DFT results

| crystal | case | theory | remark | initial-state Ga 1s binding energy relative to the average for gallium in the defect-free film [eV] | Ga 1s binding energy shift in the initial-state approximation, relative to the same atom without the defect [eV] |
|---|---|---|---|---|---|
| amorphous oxide of Ga and Zn in the atomic ratio 1:1 | Ga atom (bonded to 5 O; to 4 O without the defect; 2.68 Å from the defect) at an O vacancy (charge +2; the missing O was bonded to 1 Ga and 2 Zn; nearest metals Zn at 1.9 Å, Ga at 2.4 Å, Zn at 2.4 Å, Ga at 2.7 Å and Zn at 2.8 Å) | r²SCAN | not checked against measurements; a learned potential made the glass; without the cell's charged background, about 0.2 eV higher per unit of positive charge; with the core hole its sign may differ | 0.38 | 0.56 |
| In-Ga-Zn oxide (amorphous, 1:4:1 metal atomic ratio) | Ga atom (bonded to 4 O; to 5 O without the defect; 2.23 Å from the defect) at interstitial H (charge -1; as a hydroxyl; nearest metals Ga at 2.2 Å, Ga at 2.7 Å, Ga at 2.7 Å, Ga at 2.8 Å and In at 3.0 Å) | r²SCAN | not checked against measurements; a learned potential made the glass; metals trap two of the electrons, and in HSE06 such forms are almost never as stable as charge +1; includes a lasting rearrangement of the glass; without the cell's charged background, about 0.2 eV higher per unit of positive charge; with the core hole its sign may differ | -0.04 | -0.08 |
| amorphous Ga-Zn oxide (Ga:Zn = 5:1) | Ga atom (bonded to 4 O; 2.93 Å from the defect) at an O vacancy holding two H (charge +2; as one H on metal and a hydroxyl; the missing O was bonded to 3 Ga; nearest metals Ga at 1.9 Å, Ga at 2.0 Å, Ga at 2.1 Å, Zn at 3.0 Å and Ga at 3.1 Å) | r²SCAN | not checked against measurements; a learned potential made the glass; without the cell's charged background, about 0.2 eV higher per unit of positive charge; with the core hole its sign may differ | 0.04 | -0.01 |
| amorphous oxide of In and Ga in the atomic ratio 1:2 | Ga atom (bonded to 4 O; 2.83 Å from the defect) at an O vacancy with one H 3.4 Å away (charge +1; as H on metal; the missing O was bonded to 1 In and 3 Ga; the metals nearest to the vacant site are Ga at 1.8 Å, Ga at 2.0 Å, Ga at 2.2 Å, In at 2.7 Å and Ga at 3.3 Å) | r²SCAN | not checked against measurements; a learned potential made the glass; without the cell's charged background, about 0.2 eV higher per unit of positive charge; with the core hole its sign may differ | 0.34 | 0.20 |
| In-Ga-Zn oxide (amorphous, 2:3:1 metal atomic ratio) | Ga atom (bonded to 5 O; 2.54 Å from the defect) at an O vacancy holding one H (charge +1; as H on metal; the missing O was bonded to 2 In and 2 Ga; nearest metals Ga at 1.9 Å, In at 2.3 Å, Ga at 2.5 Å, In at 2.8 Å and Ga at 3.6 Å) | r²SCAN | not checked against measurements; a learned potential made the glass; without the cell's charged background, about 0.2 eV higher per unit of positive charge; with the core hole its sign may differ | 0.04 | 0.14 |
| amorphous oxide of Ga and Zn in the atomic ratio 2:1 | Ga atom (with a share of the trapped electrons; neighbours O at 1.84, 1.86 and 2.03 Å; nearest metal Ga at 2.37 Å; 1.58 Å from the defect) at an O vacancy (charge 0; the missing O was bonded to 3 Ga; nearest metals Ga at 1.6 Å, Ga at 1.7 Å, Zn at 3.4 Å, Zn at 3.4 Å and Ga at 3.5 Å) | r²SCAN | not checked against measurements; a learned potential made the glass; includes a lasting rearrangement of the glass; with the core hole its sign may differ | 0.14 | 0.14 |
| am-Ga<sub>2</sub>O<sub>3</sub> | Ga atom (bonded to 4 O; 3.36 Å from the defect) at interstitial H (charge -1; as a hydroxyl; nearest metals Ga at 2.4 Å, Ga at 2.6 Å, Ga at 3.0 Å, Ga at 3.4 Å and Ga at 3.4 Å) | r²SCAN | not checked against measurements; a learned potential made the glass; metals trap two of the electrons; includes a lasting rearrangement of the glass; without the cell's charged background, about 0.2 eV higher per unit of positive charge; with the core hole its sign may differ | -0.29 | -0.01 |
| amorphous oxide of In and Ga in the atomic ratio 1:1 | Ga atom (bonded to 4 O; to 5 O without the defect; 2.27 Å from the defect) at an O vacancy holding one H (charge -1; as H on metal; the missing O was bonded to 2 In and 2 Ga; nearest metals Ga at 1.9 Å, In at 2.1 Å, In at 2.2 Å, Ga at 2.3 Å and Ga at 3.6 Å) | r²SCAN | not checked against measurements; a learned potential made the glass; metals trap two of the electrons, and in HSE06 such forms are almost never as stable as charge +1; without the cell's charged background, about 0.2 eV higher per unit of positive charge; with the core hole its sign may differ | 0.31 | 0.16 |
| amorphous oxide of Ga and Zn in the atomic ratio 1:2 | Ga atom (bonded to 4 O; 3.55 Å from the defect) at an O vacancy holding one H (charge -1; as H on metal; the missing O was bonded to 1 Ga and 3 Zn; nearest metals Ga at 1.7 Å, Zn at 1.9 Å, Zn at 2.1 Å, Zn at 2.3 Å and Ga at 3.5 Å) | r²SCAN | not checked against measurements; a learned potential made the glass; metals trap two of the electrons, and in HSE06 such forms are almost never as stable as charge +1; without the cell's charged background, about 0.2 eV higher per unit of positive charge; with the core hole its sign may differ | 0.23 | -0.01 |
| amorphous oxide of In and Ga in the atomic ratio 2:1 | Ga atom (bonded to 5 O; 3.60 Å from the defect) at an O vacancy (charge +2; the missing O was bonded to 2 In and 1 Ga; nearest metals Ga at 2.0 Å, In at 2.0 Å, In at 2.5 Å, In at 3.4 Å and In at 3.4 Å) | r²SCAN | not checked against measurements; a learned potential made the glass; without the cell's charged background, about 0.2 eV higher per unit of positive charge; with the core hole its sign may differ | 0.15 | 0.11 |
| In-Ga-Zn oxide (amorphous, 3:2:1 metal atomic ratio) | Ga atom (bonded to 4 O; 3.26 Å from the defect) at an O vacancy holding one H (charge +1; as H on metal; the missing O was bonded to 4 In; nearest metals In at 2.0 Å, In at 2.2 Å, In at 2.2 Å, In at 2.3 Å and Ga at 3.3 Å) | r²SCAN | not checked against measurements; a learned potential made the glass; without the cell's charged background, about 0.2 eV higher per unit of positive charge; with the core hole its sign may differ | 0.44 | 0.29 |